First-principles data

With transition-state theory on r2SCAN+rVV10, we obtain for bis(ethylcyclopentadienyl)ruthenium adsorbed on a full inhibitor layer of aniline (bound by aniline → C6H6N* + H*; 1.7 per nm²) on bare amorphous HfO2 substrate (lateral cell area 1.19 nm², under 10 Pa of gas) (remark: not checked against measurements; crowded by its periodic images; one patch of a glass that a learned potential made; with estimated vibrations) a log₁₀ of the equilibrium fractional surface coverage of the undissociated molecule at 250 °C, reactions excluded of -5.3. Calculations on RuO4 adsorbed on a full inhibitor layer of benzenethiol (bound by PhSH → C6H5S* + ½ H2; 1.9 per nm²) on bare Ru(0001) (1.57 nm² cell, gas at 10 Pa) with transition-state theory on rev-vdW-DF2//r2SCAN+rVV10 (remark: not checked against measurements; with estimated vibrations) yield a log₁₀ of the equilibrium fractional surface coverage of the undissociated molecule at 250 °C, reactions excluded of 0.0. Calculations on the reaction O-H* + Ru(tmm)(CO)3 → O-Ru(CO)3(tmm·H)* (Ru(tmm)(CO)3 = tricarbonyl(trimethylenemethane)ruthenium) at a full inhibitor layer of benzoic acid (bound by PhCOOH + OH* → C7H5O2* + H2O; 3.4 per nm²) on a-SiO2 (4.1 OH/nm²) (1.45 nm² of surface per supercell) with rev-vdW-DF2//r2SCAN+rVV10 (remark: not checked against measurements; from a constrained structure, not a true saddle; one patch of a glass that a learned potential made; other bonds change too; the slab has a lower form) yield a ΔETS (vs. separated reactants) of 2.79 eV, an activation barrier from the adsorbed state of 3.28 eV and a ΔE‡ shift of the TS level by the inhibitor (inhibited − uninhibited, best site on each) of 2.55 eV. With optB88-vdW//r2SCAN+rVV10, we obtain for MoO2Cl2 adsorbed on a full inhibitor layer of butanethiol (bound by BuSH → C4H9S* + ½ H2; 5.6 per nm²) on bare TiN(100) (1.78 nm² cell) (remark: not checked against measurements; the reference layer relaxed to a lower form) an adsorption energy for molecular (undissociated) adsorption, negative if favourable of -0.45 eV. Calculations on the reaction [C2H6N]* + MoO2Br2 → Br* + [C2H6N]MoO2Br* at a full inhibitor layer of bis(dimethylamino)dimethylsilane (bound by SiMe2(NMe2)2 → SiC4H12N* + C2H6N*; 1.3 per nm²) on bare W(110) (1.48 nm² cell, gas at 10 Pa) with transition-state theory on rev-vdW-DF2//r2SCAN+rVV10 (remark: not checked against measurements; with estimated vibrations) yield a log10(k_rev/s⁻¹) at 400 °C of 7.0 and a log10 of the probability of reaction per gas-surface collision at 400 °C of 0.0. Calculations on the reaction HfCl4 → HfCl3* + Cl* at a full inhibitor layer of diethyl disulfide (bound by Et2S2 → 2 C2H5S*; 2.7 per nm²) on clean Cu(111) (1.48 nm² of surface per supercell) with r2SCAN+rVV10 (remark: an unconfirmed saddle; the inhibitors move aside, over an unknown barrier) yield a net Bader charge of the reacting Cu atom at the TS of 0.01 e, a net Bader charge of the reacting Hf atom at the TS of 2.35 e and a net Bader charge of the reacting Cl atom at the TS of -0.58 e. With optB88-vdW//r2SCAN+rVV10, we obtain for the reaction [O]* + MoF6 → F* + [O]MoF5* at a full inhibitor layer of acetic acid (bound by AcOH → C2H3O* + O* + ½ H2; 3.9 per nm²) on clean Mo(110) (1.54 nm² of surface per supercell) (remark: not checked against measurements; other bonds change too) an energy of the adsorbed products relative to the separated reactants of -1.78 eV. With rev-vdW-DF2//r2SCAN+rVV10, we obtain for the reaction Ge-H* + MoO2Cl2 → Ge-(MoO2Cl2·H)* on Si0.5Ge0.5(100)(2×1) at 1 ML H coverage (one H on each dimer atom) (1.22 nm² of surface per supercell) (remark: not checked against measurements; one random arrangement of the alloy) an energy of the adsorbed products relative to the separated reactants of -0.11 eV.